First-principles data

r2SCAN meta-GGA run on TaNbN₂ (Imm2, #44), S_N defect (next to 4 Nb and 2 Ta), 1 in 16 finished: lattice parameter along the a axis = 2.971 Å, cell parameter along the b axis = 11.62 Å, length of lattice vector c = 5.145 Å, ⟨dNN⟩ (dopant site, 6-fold coordination) = 2.336 Å, change in average atomic volume = 2.665 %
PET-OMat-S (machine-learned potential) run on RbAgHfTe3 (P21/m) finished: formation energy = -0.8 eV per atom
GGA-PBE run on tetragonal WSi₂(001) surface (I4/mmm, #139), 3.9 Å film finished: vacuum work function = 4.5 eV [measured: WSi2 (I4/mmm): work function = 4.7 eV (300 K)]
r2SCAN meta-GGA run on SiC (R-3m) finished: calculated smallest valence-to-conduction band gap at the same k-point = 2.105 eV [measured: SiC (cubic, F-43m): smallest direct gap = 6.0 eV (300 K)]
optB88-vdW run on kesterite Ag₂ZnSiSe₄(100) surface, 9.0 Å film finished: E_vac − E_VBM = 5.7 eV
HSE06@PBE run on Ga₃Sb₂P(010) surface (Imm2, #44), 18.7 Å film finished: calculated smallest valence-to-conduction band gap at the same k-point = 0.916 eV
r2SCAN meta-GGA run on PbGeO₄ (Cmmm, #65) finished: calculated energy gap between occupied and unoccupied states = 0.047 eV
GGA-PBEsol run on 2H-SiGe, Arᵢ× defect, 36-atom cell finished: calculated widest band gap in the vicinity of the Fermi level = 0.337 eV, calculated energy gap between occupied and unoccupied states = 0.337 eV [measured: Si0.5Ge0.5 (alloy, amorphous): optical gap = 1.45 eV (film, hydrogenated a-Si,Ge:H, about 50 at.% Ge, glow discharge, Tauc plot)]